Calculated properties

Calculations on gaseous RhI2 (name: rhodium diiodide) with ωB97X-D3(BJ) (remark: a ground state's spin is unsure) yield a r(Rh-I) (center to ligand) of 2.509 angstrom and an angle I-Rh-I of 180 °. Calculations on an O atom (bonded to 2 In and 1 Ga; 3.21 Å from the defect) at interstitial H (charge +1; as a hydroxyl; nearest metals In at 2.7 Å, In at 2.8 Å, Zn at 2.9 Å, In at 3.2 Å and In at 3.6 Å) in low-density amorphous InGaZnO4 (4.75 g/cm³) with r2SCAN meta-GGA (remark: not checked against measurements; a learned potential made the glass; includes a lasting rearrangement of the glass; without the cell's charged background, about 0.2 eV higher per unit of positive charge; with the core hole its sign may differ) yield an initial-state oxygen 1s core-electron binding energy minus its mean value in the film without defects of -0.01 eV and an initial-state O 1s core-level shift (CLS) from the same atom's binding energy in the pristine structure of 0.09 eV. With r2SCAN + T-matrix and Boltzmann transport, we obtain for Ta on Al's site in α-Al2O3 in R-3c (charge +2, no free-carrier scattering, averaged over directions) (remark: this method missed its lab check on dopants that give free carriers; the defect's scattering is probably a little low; may not be converged in the phonon mesh) a concentration of defects at which the phonon thermal conductivity at 300 K falls by 10% of 1.2e+19 cm^-3 and a concentration of defects at which the phonon thermal conductivity at 300 K falls by 50% of 2.2e+20 cm^-3. With rev-vdW-DF2, we obtain for Sb_Cu in Cu(110) (site depth 1.2 Å) (antimony relaxes away from the ideal site) (remark: this method missed its lab check on pure metals) a substitutional incorporation energy (Sb source: gaseous SbH3 minus 3/2 H2, Cu sink: crystalline Cu) of -1.80 eV and an energy of segregation from the corresponding site 3.7 Å deep to this site (negative if favorable) of -1.05 eV. Calculations on gaseous Zr(OMe)4 (name: tetramethoxozirconium) with ωB97M-V without VV10//ωB97X-D3(BJ) yield a μ_tot of 0.01 D. With PBEsol on r2SCAN+rVV10 geometries, we obtain for GdScO3 crystallized in a perovskite lattice ((001)-oriented film under -1% biaxial strain, space group P21/m, pseudocubic setting with a ≤ b) (remark: this method missed its lab check) an optical relative permittivity parallel to a of 4.94, a high-frequency dielectric constant along b of 4.67 and an optical-frequency dielectric constant for E ∥ c of 4.94. With r2SCAN+rVV10, we obtain for TMA on the clean AlN(10-10) surface (coverage 1.08 × 10¹⁴ cm⁻², molecular state) (remark: not checked against measurements; at best metastable, as a reacted form is lower in r2SCAN+rVV10) a binding energy relative to ½ Al2Me6(g) (negative = more stable than the free dimer) of -2.46 eV. Calculations on F_Ti in TiSi2(111) (C54 phase, Si-terminated, site depth 4.7 Å) (lattice parameters a < b < c, F moves off the lattice site on relaxation) with r2SCAN+rVV10 on rescaled rev-vdW-DF2 geometries (remark: the same calculation in rev-vdW-DF2 missed its lab check on pure metals; the clean surface is partly reconstructed) yield a F-for-Ti substitutional energy with μ(F) = E(HF, gas) − ½E(H2, gas) and μ(Ti) = E(solid Ti) per atom of 4.56 eV. Calculations on the reaction MoF6 → MoF5* + F* (opening one of the surface's Si-N bonds) on non-crystalline Si3N4 with areal densities of 4.3 F and 4.3 NH per square nanometre (supercell area 1.16 nm², p_gas = 10 Pa) with transition-state theory on rev-vdW-DF2//r2SCAN+rVV10 (remark: this method missed its lab check on sticking probabilities; a higher saddle may lie on the way; its edge-sharing tetrahedra may be unusually reactive; no saddle was found; one patch of a glass that a learned potential made; the product can fall back, so it assumes a further step that takes 1 s; the slab has a lower form) yield a log10 of the net rate per site in s⁻¹ at 150 °C, for this reaction in the absence of competing ones of -2.4, a log10 of the net rate per site in s⁻¹ at 250 °C, for this reaction in the absence of competing ones of -4.3, a log10 of the net rate per site in s⁻¹ at 350 °C, for this reaction in the absence of competing ones of -5.6 and a log10 of the net rate per site in s⁻¹ at 450 °C, for this reaction in the absence of competing ones of -6.5. Calculations on the gas-phase dissociative electron attachment e⁻ + nPrOH → C2H5 + CH2OH⁻ (parent molecule: 1-propanol) with r2SCAN-D4//ωB97X-D3(BJ) (remark: not checked against measurements) yield a minimum energy thermochemically required for the reaction at 0 K of 3.66 eV. Calculations on the gas-phase reaction Zr(NCO)(OMe)3 → Zr(OMe)3 + NCO with CCSD(T)//PBE0-D3(BJ) (remark: not checked against measurements) yield a ΔH_diss(298 K) of the bond of 505.6 kJ mol⁻¹. Calculations on the point defect Si(Hf) in HZO in Pc, #7 (polar orthorhombic phase, Hf and Zr in alternate (001) planes, charge +1, spin 1/2, about C1 symmetry, nucleus: Zr with 7 O at 2.10 to 2.22 Å, 2.14 Å from the atom with the most spin) with r2SCAN on HSE06 geometries (remark: the isotropic part is numerically unsure by about 3 MHz; the isotropic part lacks core polarization; in a test radical the isotropic part was over 25% off the all-electron value) yield an isotropic component of the ⁹¹Zr hyperfine tensor of 7.98 MHz. Calculations on the gas-phase ion-pair formation e⁻ + EtOH → C2H5⁺ + OH⁻ + e⁻ (parent molecule: ethanol) with ωB97M-V//ωB97X-D3(BJ) (remark: not checked against measurements) yield a minimum energy thermochemically required for the reaction at 0 K of 10.25 eV. Calculations on an O atom (bonded to 2 Ga and 1 Zn; 3.09 Å from the defect) at an O vacancy holding one H (charge -1; as H on metal; the missing O was bonded to 1 Ga and 2 Zn; nearest metals Zn at 2.0 Å, Zn at 2.0 Å, Ga at 2.1 Å, In at 2.6 Å and Ga at 3.3 Å) in amorphous indium gallium zinc oxide with an atomic ratio of In:Ga:Zn = 5:1:3 with r2SCAN meta-GGA (remark: not checked against measurements; a learned potential made the glass; metals trap two of the electrons, and in HSE06 such forms are almost never as stable as charge +1; without the cell's charged background, about 0.2 eV higher per unit of positive charge; with the core hole its sign may differ) yield an initial-state oxygen 1s core-electron binding energy minus its mean value in the film without defects of 0.04 eV and an initial-state O 1s core-level shift (CLS) from the same atom's binding energy in the pristine structure of -0.03 eV. Calculations on the etch step *MoO2F + *F → MoO2F2(g) (the Mo is an adatom, and takes F from the terrace) on Mo(110) with 0.9 F per nm² on its terrace (1.12 nm² cell) with r2SCAN+rVV10 (remark: not checked against measurements) yield an activation energy of 0.75 eV, a reverse barrier from the adsorbed products of 0.17 eV and a maximum energy climb along the path through desorption, from any state to a later one of 4.90 eV. Calculations on a Zn atom (bonded to 3 O; to 4 O without the defect; 1.43 Å from the defect) at an O vacancy (charge 0; the missing O was bonded to 1 Ga and 3 Zn; nearest metals Zn at 1.4 Å, Zn at 1.6 Å, Zn at 2.0 Å, Ga at 2.5 Å and Zn at 2.9 Å) in amorphous indium gallium zinc oxide with an atomic ratio of In:Ga:Zn = 1:3:6 with LAK on r2SCAN geometries (remark: such values missed their lab check; a learned potential made the glass) yield a zinc-67 quadrupolar coupling C_Q of 17.2 MHz.